Simulation summary

r²SCAN gives WC₂ (R3̄m, no. 166) an elastic stiffness coefficient c13 of 265.4 GPa, an elastic stiffness coefficient c33 of 588.6 GPa, an elastic stiffness coefficient c44 of 55.98 GPa, a Poisson's ratio (Hill) of 0.349, a polycrystalline P-wave velocity of 6.464 km/s and a vt (polycrystal) of 3.110 km/s.